First-principles data

Calculations on InGa2BAs4 (R3m) (-0.8% biaxial strain in the (0001) plane) with r2SCAN (remark: without LO-TO splitting) yield a highest Γ-point phonon frequency of 630 cm-1.
With rVV10, we obtain for triclinic Si2Sb2TeSe5 (#1) an effective mass of electrons of 0.12 m0.
Calculations on cubic MgCu4Al intermetallic (#216) with HSE06 yield an average DOS within approximately ±0.2 eV of the Fermi level of 0.400 states/eV per atom.
With r2SCAN, we obtain for rhombohedral Ca2RuZn3 intermetallic (#166) an atomic volume of 18.6 Å3/atom.
Calculations on NaLiTeO4 (I-4) (+2.4% uniaxial strain along [110]) with evGW0@r2SCAN yield a calculated minimum direct band gap of 7.040 eV.
With LAK, we obtain for rhombohedral indium lead telluride InPbTe (#166) an average DOS within approximately ±0.2 eV of the Fermi level of 0.149 states/eV per atom.
Calculations on Ba2TeCl2 (P-3m1) with r2SCAN yield a calculated energy band gap of 3.28 eV.
Calculations on B8 AlP with SCAN yield an average DOS within approximately ±0.4 eV of the Fermi level of 0.156 states/eV per atom.
With PET-MAD-S 1.6 (machine-learned potential), we obtain for tetragonal Fr2CsBiH2F4 (#139) an atomic volume of 26.0 Å3/atom.
With rVV10, we obtain for monoclinic V2CAs2 (#12) a lattice parameter a of 5.210 Å, a b-axis length of 3.018 Å, a cell parameter along the c axis of 9.899 Å, a ρ of 5.717 g cm⁻³, a mean nearest-neighbor separation of 2.288 Å and an average distance from As to its 3 nearest neighbors of 2.646 Å.
With HSE06, we obtain for trigonal Mo2Ru3Ni intermetallic (#156) (remark: without LO-TO splitting) a highest Γ-point phonon frequency of 244 cm-1.
With r2SCAN, we obtain for tetragonal Ru3AgCu2 intermetallic (#123) a ρ of 10.95 g cm⁻³, a mean nearest-neighbor separation of 2.573 Å, a lattice parameter a of 2.573 Å, a cell parameter along the c axis of 12.32 Å and a mean first-shell distance at the Ru site of 2.748 Å.
Calculations on tetragonal lithium gallium tin sulfide LiGaSnS4 (#82) with r2SCAN (remark: without LO-TO splitting) yield a highest Γ-point phonon frequency of 365 cm-1.
Calculations on La2OsPd (Amm2) with r2SCAN yield a ρ of 9.852 g cm⁻³.
Calculations on Hf4AlPb (I422) with MACE-MPA-0 (machine-learned potential) (remark: without LO-TO splitting) yield a highest Γ-point phonon frequency of 267 cm-1.
Calculations on trigonal Ga2NAs (#156) (+0.5% biaxial strain parallel to (0001)) with SCAN yield a calculated energy band gap of 0.00 eV.